Calculated properties

Q: What does vdW-DF-cx give for TaAuTl2Se4 [C2]?
A: The E_f is -0.43 eV atom⁻¹.